First-principles data

Formula; Symmetry; measured; Method; Shear modulus [GPa]; Young's modulus [GPa]
BiGa7Ti8F48; P-1, No. 2; -; r²SCAN+U; 32; 70
RuPt7; Fm-3m; -; r2SCAN meta-GGA; 70; 193
Mn7GaN2; P4/mmm, No. 123; -; r2SCAN meta-GGA; 79; 194
LiPrP; P4/nmm, No. 129; -; r²SCAN+rVV10; 51; 123
La5Ge2C2; Pbam, No. 55; -; r²SCAN+rVV10; 31; 80
Ca3Bi2Te6; R-3m, No. 166; -; r²SCAN+rVV10; 21; 53
K4Nb3O10; I4/mmm, No. 139; -; r2SCAN meta-GGA; 59; 152
Cu6ZnO8; Fm-3m; -; r2SCAN meta-GGA; 36; 99
CaSi7N10; Pc, No. 7; -; r2SCAN meta-GGA; 96; 242
ThFeCo4Si3; P4/mmm; -; r2SCAN meta-GGA; 114; 283
CeZrIn6; P4/mmm, No. 123; -; r²SCAN+rVV10; 34; 89
NbMoO4; Cmmm, No. 65; -; r²SCAN+U+rVV10; 81; 216
MnP-type platinum silicide; -; -; DFT-LDA; 78; 209
Ni3In6Pb; Pmmn, No. 59; -; r2SCAN meta-GGA; 28; 75
K3GdBr6; C2, No. 5; -; r²SCAN+rVV10; 5; 13
BaAs2P; C2, No. 5; -; r²SCAN+rVV10; 27; 67
Hg2WO4 (mercurous tungstate); C2/c, No. 15; -; r2SCAN meta-GGA; 19; 53
Ti2CuSb3; P-4m2, No. 115; -; DFT (PBEsol); 58; 147
RbB3O5 (rubidium triborate); P212121, No. 19; -; r2SCAN meta-GGA; 21; 50
wurtzite AlAs; P63mc; AlAs (F-43m): shear modulus = 42.4 GPa, Young's modulus = 116 GPa; r²SCAN+rVV10; 43; 109
low-temperature orthorhombic La2NiO4; -; -; r²SCAN+U; 70; 181
kagome FeSn; P6/mmm; -; r2SCAN meta-GGA; 53; 134
Ni5Ge2; P63cm, No. 185; -; DFT (PBEsol); 52; 143
ordered Na0.5Li0.5MnFe2P3O12; P1, No. 1; -; r²SCAN+U; 51; 131